DFT results

Formula; Case; Method; Remark; Distance from the attacked In to the leaving O [Å]; Distance from the attacked In to the molecule's Br [Å]; Distance from the molecule's Br to the transferred H [Å]; Distance from the leaving O to the transferred H [Å]
amorphous-phase In2O3; reaction In-O + HBr → In-Br + H-O of one molecule with one In-O bond, at one 2.23 Å bond picked as typical, with the attacked In bonded to 6 O, and the leaving O to 4 In at angles of 101°, 103° and 114° to the bond, in the product; r2SCAN+rVV10; "a learned potential made the glass; other bonds change too; the molecule falls apart with no barrier; the attacked bond doesn't fully break; the gap nearly closes, so one determinant may be unreliable"; 2.23; 2.85; 3.99; 1.02